Task: estimate the MACE-MPA-0+D3(BJ) (machine-learned potential) result for monoclinic HfSn4S10 [C2/m, monoclinic].
Answer: minimum optical phonon frequency ω_min at the Γ point (imaginary modes negative) 45.51 cm^-1